amorphous indium gallium zinc oxide with an atomic ratio of In:Ga:Zn = 1:2:1, Zn atom (neighbours O at 1.94, 2.03 and 2.05 Å; H at 1.64 Å; nearest metal Ga at 3.15 Å; 1.64 Å from the defect) at interstitial H (charge -1; as H on metal; nearest metals Zn at 1.6 Å, Ga at 1.9 Å, Ga at 3.0 Å, Ga at 3.1 Å and Ga at 3.2 Å) | DFT (r2SCAN) (remark: such values missed their lab check; a learned potential made the glass; usually not the lowest form at this charge) | C_Q(⁶⁷Zn): 11.0 MHz | asymmetry ηQ of the quadrupole coupling tensor: 0.38
baddeleyite-type HfO₂, Sr-vacancy pair (Sr(Hf)–V(O)), on the O site with 3 Hf neighbours at a mean 2.08 Å, net spin 1 μB at charge -1 and 0 μB at charge -2 | DFT (r2SCAN) (remark: the host also self-traps holes; such energies were too low in their lab check) | vertical luminescence energy for valence-band hole capture, initial defect charge -2: 3.26 eV
bare Ru(0001), surface Ru atom (bonded to 9 Ru, and to N and Zr of the adsorbate; 0.1 Å above the adsorbate-free surface's top heavy atom) beside intact adsorbed ZrCp(NMe2)3, coverage 0.99 per nm² | PBEsol ΔSCF on r2SCAN+rVV10 geometries (remark: its lab check passed, but had no case like this; partly dissociated, with a bond stretched by over 18%) | binding energy of the Ru 3d5/2 photoemission line (zero at the Fermi level, calibrated using one measured line): 279.82 eV | Ru 3d5/2 chemical shift referenced to the substrate's own Ru 3d5/2 line: -0.17 eV
hydrogen interstitial defect in amorphous In-Ga-Zn oxide of metal composition In:Ga:Zn = 2:2:1, 168-atom sample no. 1, Fermi level at the conduction band minimum, against ½H2 | HISS (remark: a learned potential made the glass; not checked against measurements) | formation energy E^f[X^q] of the lowest-energy site, q = +1: -0.87 eV | lowest formation energy over all sites for a hydroxyl next to two trapped electrons at charge -1: 0.06 eV
α-cristobalite SiO2(101) with 4.9 single silanols per nm², O atom (in C9H24N3O3Zr; bonded to H and O) of the adsorbed product of the step O-Zr(NEtMe)3* + O3 → O-Zr(NEtMe)2(NMeCHMe-OOOH)* (earlier: Zr(NEtMe)4 binds at O-H and loses NEtMe as HNEtMe), coverage 0.61 per nm² | PBEsol ΔSCF on r2SCAN+rVV10 geometries (remark: not checked against measurements; the product may have lower forms; less sure, as electrons probably drifted into a level that the hole pulls down) | O 1s core-electron binding energy shift (ΔCEBE) relative to O bound to O in an isolated O₃ molecule: -2.33 eV
monoclinic HfO₂(001) slab supported on non-crystalline SiO₂, O atom (bonded to 2 Si at 1.57 to 1.76 Å with an angle of 133°; 2.3 Å from the defect's centre; 5.0 Å into the amorphous SiO2 from the interface) at interstitial H (charge -1; 4.7 Å into the amorphous SiO2 from the interface) in a stack | HSE06 ΔSCF (remark: atoms' shifts narrowly missed their lab check; one small model of the interface) | defect-induced shift in the O 1s binding energy of the same atom: -2.74 eV
amorphous In-Zn oxide (In:Zn = 1:2), O atom (bonded to 1 In and 3 Zn; 2.59 Å from the defect) at an O vacancy with one H 4.2 Å away (charge -1; as H on metal; the missing O was bonded to 2 In and 2 Zn; the metals nearest to the vacant site are In at 1.6 Å, Zn at 2.0 Å, Zn at 2.5 Å, In at 3.1 Å and Zn at 3.3 Å) | DFT (r2SCAN) (remark: such values missed their lab check; a learned potential made the glass; it may ionize in a larger cell; metals trap two of the electrons, and in HSE06 such forms are almost never as stable as charge +1; the sign means little, as η is near 1) | ¹⁷O C_Q: -2.43 MHz | asymmetry ηQ of the quadrupole coupling tensor: 0.92
Zn impurity at the Σ9 (114)[11̄0] symmetric tilt grain boundary in face-centered cubic Cu, one solute atom per 1.08 nm² | DFT (r2SCAN) (remark: only its sign was checked against measurements) | Rice-Wang change in work of separation per solute atom, solute left in its as-cleaved position (negative if embrittling): -0.14 eV | ΔW_sep per unit area, no solute redistribution after cleavage: -0.02 J/m^2